compound; space group; case; method; remark; result
hydroxylated wurtzite ZnO(0001), with 5.6 bridging OH per nm²; -; band of the bend of OH bonded to Zn (one mode per cell) at the reacting site after the step O-H* + HfCl4 → O-HfCl3* + HCl, 1.1 nm² cell; rev-vdW-DF2; "such values missed their lab check in r2SCAN+rVV10; the slab has an unscreened polarization field; the product may have lower forms"; band position (harmonic approximation) 718 cm⁻¹
zinc-blende GaAs; F-43m; interstitial Fe, net spin 4 μB at charge +2 and 3 μB at charge +1, in a metastable form at charge +2; DFT-HSE06; such barriers missed their lab check, and real ones can be far lower; "classical hole-capture energy barrier from the crossing of the configuration-coordinate curves, initial charge +1 0.02 eV; Marcus barrier for hole capture in charge state +1 0.02 eV"
AlSb (aluminum antimonide); F-43m; -; DFT-r2SCAN; -; "Bader charge of Sb on the site beside 4 Al -1.74 e; Bader charge of Al on the site beside 4 Sb 1.74 e"
atomic Cl on the (110) facet of CoAl terminated by both Al and Co, precovered with 5.5 C2H5 per square nanometre; -; 0.91 nm² cell; optB88-vdW//rev-vdW-DF2; "the same calculation in rev-vdW-DF2 missed its lab check on clean surfaces; the layer rearranges into a higher form than its reference, and a lower one may exist; the search may have missed a lower arrangement of the layer"; "adsorption energy (negative values indicate binding) -3.51 eV; ΔE_ads relative to the clean surface (positive = weaker adsorption) 0.24 eV"
beta-gallium oxide; C2/m; chlorine–calcium defect pair (Cl_O–Ca_Ga), charge +2, spin 1, on the Ga site with 4 O at a mean 1.84 Å and the O site with 3 Ga at a mean 1.91 Å, about C1 symmetry, nucleus: Ca with 6 O at 2.11 to 2.58 Å and 1 Cl at 2.60 Å, part of the defect, 2.18 Å from the atom with the most spin; r²SCAN on HSE06 geometries; -; "eQV_zz/h for ⁴³Ca -3.70 MHz; net spin within the atom's Voronoi cell 0.011 electrons"
zinc-blende InP; F-43m; C on P's site next to C on P's site, charge +1, spin 1/2, about Cs symmetry, nucleus: In with 3 P at 2.56 to 2.63 Å and 1 In at 3.08 Å, 4.02 Å from the atom with the most spin; r²SCAN on HSE06 geometries; this charge is never the stable one; net spin within the atom's Voronoi cell 0.066 electrons
organosilica glass (SiCOH) with Si:CH3 = 3:1 (model composition Si30C10O55H30); -; reaction Si-CH3 + CH3OH → Si-OCH3 + CH4 of one molecule with one Si-CH3 bond, at one 1.84 Å bond picked for a low transition state, with the attacked Si bonded to 3 O and 1 C, and the leaving C to 3 H and 1 Si at angles of 110°, 111° and 112° to the bond; r²SCAN+rVV10; "this method missed its lab check on reaction energies; the glass is a bond-switching model"; overall reaction energy from the separated molecule and glass to the reacted glass and gaseous by-product (negative if exothermic) -1.37 eV
H-terminated Ge(001)-(2×1); -; "reaction BH3(g) + H* → BH2* + H2(g) (exchange with a surface group; the two bonds swap partners) at a surface Sn atom next to Ge, 2.56 nm² cell"; rev-vdW-DF2//r²SCAN+rVV10; "not checked against measurements; no saddle was found"; energy barrier measured from the adsorbed state 0.91 eV
SiH3CH3 adsorbed on the CH2CHCH2-precovered (3.4 nm⁻²), Co/Si-terminated CoSi(100) surface; -; 1.17 nm² cell; RPBE//rev-vdW-DF2; "the same calculation in rev-vdW-DF2 missed its lab check on clean surfaces; the layer rearranges into a higher form than its reference, and a lower one may exist; it may split as it lands"; ΔE_ads relative to the clean surface (positive = weaker adsorption) 1.08 eV
O dangling bond, one Si back-bond, near the SiO2/Si(111) interface; -; 4.2 Å into the amorphous SiO2 from interface 1; DFT-r2SCAN; "one site in one model; shallow levels aren't counted; the defect moves or rebonds away from this site; its rebonding leaves an atom further out short of a bond"; charge state stable for all Fermi levels in the Si band gap 0.00 e
O vacancy–NH complex near the amorphous SiO2/amorphous InGaZnO4 interface (model 2); -; 3.2 Å into the amorphous InGaZnO4 from interface 1; DFT-r2SCAN; "one site in one model; a metastable level in HSE06; the glass itself may hold the carrier; the passivant doesn't stay bonded at the defect; the defect moves or rebonds away from this site; includes a wider rearrangement of the stack; the same calculation in HSE06 missed its lab check"; trap energy E_T − E_V for the +2/+1 transition, with respect to the a-InGaZnO4 valence band 0.06 eV
ZrSi2 (zirconium disilicide); Cmcm; V_Zr–F complex, F next to 1 Si, host Si displaced off the lattice sites; r²SCAN+rVV10 on rescaled r²SCAN geometries; not checked against measurements; "vacancy trapping energy of interstitial fluorine neglecting zero-point energy (positive when trapping is favorable) 1.31 eV; energy released when the vacancy captures an interstitial F atom (positive if exothermic, with r²SCAN zero-point correction) 1.32 eV"